Computed values

We ran r2SCAN + T-matrix and Boltzmann transport on Na<sub>i</sub> in bixbyite In<sub>2</sub>O<sub>3</sub> (Ia-3, no. 206) (charge state +1, free-carrier scattering neglected, defect concentration 1 × 10²⁰ cm⁻³, T = 300 K, RTA) (remark: this method missed its lab check on dopants that give free carriers; the defect's scattering is probably a little low) and found that its frequency at which the cumulative κ<sub>L</sub> reaches 50% of its total is 1.5 THz and its phonon mean free path Λ corresponding to a normalized cumulative thermal conductivity of 50% is 130 nm.
We ran HSE06 (partly with r2SCAN force constants) + T-matrix and Boltzmann transport on Pb<sub>Mg</sub> in MgO (charge state +2, free-carrier scattering neglected, defect concentration 1 × 10²⁰ cm⁻³, T = 300 K, RTA) (remark: the same calculation in r2SCAN missed its lab check on dopants that give free carriers; the defect's scattering is probably a little low) and found that its frequency at which the cumulative κ<sub>L</sub> reaches 50% of its total is 6.8 THz and its phonon mean free path Λ corresponding to a normalized cumulative thermal conductivity of 50% is 19 nm.
When Co on In's site in zinc-blende InAs (F-43m) (charge -1, 3 unpaired electrons, no free-carrier scattering, 1e20 defects/cm³, 300 K, relaxation-time approximation) is calculated with HSE06 (partly with r2SCAN force constants) + T-matrix and Boltzmann transport (remark: the same calculation in r2SCAN missed its lab check on dopants that give free carriers; the defect's scattering is probably a little low; leaves out scattering by the defect's spin or reorientation), the frequency at which the cumulative κ<sub>L</sub> reaches 50% of its total is 1.1 THz and the phonon mean free path Λ corresponding to a normalized cumulative thermal conductivity of 50% is 450 nm.
When interstitial Cu in zinc-blende GaSb (F-43m) (charge +1, no free-carrier scattering, 1e20 defects/cm³, 300 K, relaxation-time approximation) is calculated with r2SCAN + T-matrix and Boltzmann transport (remark: this method missed its lab check on dopants that give free carriers; the defect's scattering is probably a little low), the frequency at which the cumulative κ<sub>L</sub> reaches 50% of its total is 1.1 THz and the phonon mean free path Λ corresponding to a normalized cumulative thermal conductivity of 50% is 550 nm.
When K<sub>In</sub> in InP (defect charge -2, K in a relaxed off-site position, scattering by free carriers excluded, 1e20 defects per cm³, at 300 K within the RTA) is calculated with PBEsol (partly with r2SCAN force constants) + T-matrix and Boltzmann transport (remark: the same calculation in r2SCAN missed its lab check on dopants that give free carriers; the defect's scattering is probably a little low), the frequency at which the cumulative κ<sub>L</sub> reaches 50% of its total is 0.71 THz and the phonon mean free path Λ corresponding to a normalized cumulative thermal conductivity of 50% is 600 nm.
We ran r2SCAN + T-matrix and Boltzmann transport on interstitial Co in cubic BAs (F-43m) (charge +1, 2 unpaired electrons, no free-carrier scattering, 1e20 defects/cm³, 300 K, relaxation-time approximation) (remark: this method missed its lab check on dopants that give free carriers; leaves out scattering by the defect's spin or reorientation) and found that its frequency at which the cumulative κ<sub>L</sub> reaches 50% of its total is 2.6 THz and its phonon mean free path Λ corresponding to a normalized cumulative thermal conductivity of 50% is 440 nm.
We ran PBEsol (partly with r2SCAN force constants) + T-matrix and Boltzmann transport on interstitial Pt in wurtzite AlN (P63mc) (neutral, 1e20 defects/cm³, 300 K, relaxation-time approximation) (remark: the same calculation in r2SCAN missed its lab check) and found that its frequency at which the cumulative κ<sub>L</sub> reaches 50% of its total is 6.7 THz and its phonon mean free path Λ corresponding to a normalized cumulative thermal conductivity of 50% is 31 nm.